Simulation summary

GGA-PBEsol run on MgYZnGe2 (space group P3m1) finished: lowest ω_opt(Γ) (< 0 if imaginary) = 94.01 cm⁻¹, phonon-induced electrical resistivity parallel to the basal plane at 300 K = 18.15 μΩ cm, phonon contribution to the c-axis resistivity at 300 K = 17.95 μΩ cm, total EPC strength λ = 0.369, electron mean free path (EMFP) at 300 K = 9.109 nm
PET-OMat-S (machine-learned potential) run on MgHfPd2 (space group Fm-3m), +3% biaxial strain in the (111) plane, other dimensions held finished: lowest ω_opt(Γ) (< 0 if imaginary) = 61.49 cm⁻¹
GGA-PBEsol run on CoPt4 (space group I4/m) finished: lowest ω_opt(Γ) (< 0 if imaginary) = 106.2 cm⁻¹
r2SCAN meta-GGA run on Ni3S (space group Cmcm), +1.5% biaxial strain in the (001) plane finished: lowest ω_opt(Γ) (< 0 if imaginary) = 89.72 cm⁻¹
r2SCAN meta-GGA run on vanadium digermanide (space group I4/mmm), [001], [110] shear strain component = +3.6% finished: lowest ω_opt(Γ) (< 0 if imaginary) = 166.0 cm⁻¹
HSE12s run on CaHfIr2Al (space group I-4m2) finished: lowest ω_opt(Γ) (< 0 if imaginary) = 107.2 cm⁻¹
GGA-PBEsol run on MgCdO2 (space group I-42d) finished: lowest ω_opt(Γ) (< 0 if imaginary) = 96.32 cm⁻¹
SevenNet-0+D3(BJ) (machine-learned potential) run on HgO (space group P3221), +4.5% biaxial strain in the (11-20) plane finished: lowest ω_opt(Γ) (< 0 if imaginary) = 30.60 cm⁻¹